Calculated properties

Bi_6 cluster on the clean α-Al2O3(0001) surface, energetically best mounded or standing shape
functional: r²SCAN+rVV10
shortest Bi-Bi distance within the cluster: 3.01 Å
shortest distance to a surface O atom: 2.81 Å
net Bader charge on the cluster: 0.18 e
net Hirshfeld spin moment on the cluster: 0.0 μB
adhesion energy against the free cluster frozen in this shape (positive if bound): 2.02 eV

a 3-atom Bi cluster on monolayer h-BN, lowest flat-lying form
functional: r²SCAN+rVV10
shortest Bi-Bi distance within the cluster: 2.86 Å
shortest distance to a surface N atom: 3.55 Å
net Bader charge on the cluster: 0.06 e
net Hirshfeld spin moment on the cluster: 1.0 μB
adhesion energy against the free cluster frozen in this shape (positive if bound): 0.51 eV

a 4-atom Bi cluster on Mo(110), lowest flat-lying form
functional: r²SCAN+rVV10
shortest Bi-Bi distance within the cluster: 3.24 Å
shortest distance to a surface Mo atom: 2.75 Å
net Bader charge on the cluster: -0.73 e
net Hirshfeld spin moment on the cluster: 0.0 μB
adhesion energy against the free cluster frozen in this shape (positive if bound): 13.15 eV

Bi_4/H:Si(100)-(2×1), each dimer atom singly H-capped, lowest-energy flat-lying configuration
functional: r²SCAN+rVV10
remark: the flat form isn't level
shortest Bi-Bi distance within the cluster: 2.93 Å
shortest distance to a surface H atom: 2.97 Å
net Bader charge on the cluster: 0.09 e
net Hirshfeld spin moment on the cluster: 0.0 μB
adhesion energy against the free cluster frozen in this shape (positive if bound): 0.43 eV